DFT results

[r2SCAN meta-GGA] rhombohedral (R3m) InGaZnO4 in which 6.25% of the In is replaced by Nb ([Nb] = 7.7×10²⁰ cm⁻³), layered crystal, Ga and Zn never sharing a layer, neutral dopant supercell, cell not relaxed after doping (undoped r2SCAN lattice), 3m site, no spin-orbit (remark: not checked against measurements; another form is close in energy, and other methods may prefer it; its carriers are neither clearly free nor bound): mean position of the second-lowest minority-spin-channel Nb-d state in the conduction band with respect to the valence-band top = 4.47 eV, lower band edge of the second-lowest Nb d minority-spin level in the CB above the VB edge = 4.29 eV, upper edge of the second-lowest minority-spin Nb d level in the conduction band relative to the VBM = 4.72 eV, occupation of the second-lowest minority-spin Nb d level in the CB = 0.0 %, Nb projection of the second-lowest Nb d level in the minority-spin conduction band = 52 %